Computed values

LiRh₂Pb intermetallic (space group Fm3̄m, #225) by DFT (PBEsol) → density 11.51 g/cm³, states at Fermi level 0.35 per eV per atom
cubic perovskite TlMnCl₃ (space group Pm3̄m, #221) by r²SCAN+U+rVV10 → formation energy -1.47 eV per atom
scandium tungsten oxide Sc₂WO₆ (space group P3̄1m, #162) by r2SCAN meta-GGA → volume 11.3 Å³ per atom
barium copper indium selenide BaCuInSe₃ (space group Cmcm, #63) by r2SCAN meta-GGA → calculated band gap 0.23 eV